Calculated properties

Calculations on Li2MgBr4 (Fmmm) with DFT-r2SCAN yield a clamped-ion permittivity ε_∞ computed with the r2SCAN functional of 3.28.

Calculations on the point defect V_N (q = 0) in Hf3NbN4 (I4/mmm) with DFT-PBEsol yield a change in net magnetic moment per vacancy of 0.00 μB.

Calculations on the point defect He_i in Zr5Ge3 (P63/mcm) with DFT-r2SCAN yield a He binding energy (one added atom) of -2.01 eV, a relaxation volume Ω_rel of an interstitial helium atom of 4.4 Å3 and a difference in total cell magnetic moment (with minus without one interstitial He atom) of 0.00 μB.

With DFT-HSE06, we obtain for SrNpO4 (Cmmm) a theoretical E_g (direct) of 3.43 eV.

With r²SCAN+rVV10, we obtain for Tl3BiI6 (P21/c) an E_form of -0.7 eV/atom.

With DFT-r2SCAN, we obtain for the (100) surface plane of NaBa4Cu3S4F4 (P-42m) a surface formation energy of 0.6 J m⁻².

Calculations on the (110) surface plane of AgSnF6 (P-1) with DFT-r2SCAN yield a surface formation energy of 0.2 J m⁻².

Calculations on CsRbSi2Te4 (Fmm2) with DFT-HSE06 yield a theoretical electronic band gap of 2.4 eV.

Calculations on Al3Si2C2N3 (R3m) with HSEsol yield a theoretical E_g (direct) of 4.68 eV, a volumetric mass density of 3.29 g/cm^3 and an E_compound − E_competing phases of 31 meV atom⁻¹.

With HSEsol, we obtain for Th2N2Po (I4/mmm) a magnetic moment per atom of 0.0 Bohr magnetons per atom.

With DFT-r2SCAN, we obtain for Hf3S4 (Cmmm) an elastic shear modulus of 54 GPa and a tensile modulus of 140 GPa.

Calculations on OsPt3Sb3As3Te2 (P1) with r²SCAN+rVV10 yield an E_form of -0.4 eV/atom.

Calculations on the (100) surface plane of Nb4Pt4In3Ga (P-43m) with r²SCAN+rVV10 (remark: may be polar) yield a surface formation energy of 2.4 J m⁻².

With r²SCAN+rVV10, we obtain for CsAgHg2Si2Te6 (P-1) a volumetric mass density of 5.78 g/cm^3, an E_compound − E_competing phases of 35 meV atom⁻¹ and a cohesive energy (E_coh) of 2.80 eV/atom.

Calculations on the (03-1) surface of Cs11LiPd6I12Cl24 (P1) with DFT-r2SCAN yield a surface formation energy of 0.1 J m⁻².

With DFT-r2SCAN, we obtain for MgAl6GeP8 (Pmn21) a magnetic moment per atom of 0.0 Bohr magnetons per atom.

With DFT-r2SCAN, we obtain for Rb9Ti2O9 (P-1) a volumetric mass density of 3.78 g/cm^3 and a cohesive energy (E_coh) of 4.17 eV/atom.

With r²SCAN+rVV10, we obtain for Na2Zn7Sn2As8 (Pmmn) an elastic shear modulus of 31 GPa and a tensile modulus of 80 GPa.

Calculations on a neutral N vacancy in Ti2W7N10 (Pm) with DFT-r2SCAN yield a change in net magnetic moment per vacancy of 0.00 μB.

Calculations on Bi2Si3O9 (P63/m) with DFT-r2SCAN yield an elastic shear modulus of 46 GPa and a tensile modulus of 109 GPa.

Calculations on yttrium disilicate (C2) with r²SCAN+rVV10 yield a weighted surface energy of the Wulff shape of 0.78 J m⁻², a fraction of the Wulff shape covered by the predominant {hkl} family of 55 % and a formation energy of a 5-nanometer particle of -3.385 eV/atom.

With DFT-r2SCAN, we obtain for Zr6Ga2C (P21/c) (remark: the magnetic order is undecided) a magnetic moment per atom of 0.1 Bohr magnetons per atom.

Calculations on Y2GaVO6 (P21/c) with DFT-HSE06 yield a theoretical E_g (direct) of 2.97 eV and a theoretical electronic band gap E_g with SOC included of 2.93 eV.

With r²SCAN+U, we obtain for Mg24Zn4CrV3O32 (I4/mmm) a volumetric mass density of 4.26 g/cm^3 and an E_compound − E_competing phases of 68 meV atom⁻¹.